HSE06+D3(BJ) gives trigonal GeSi₂C₃ [P3m1, no. 156] a calculated band gap of 2.17 eV.

r2SCAN+SOC predicts that Hf2Zr3VN6 [C2] (+3% uniaxial strain along [010]) has a calculated band gap of 0.00 eV.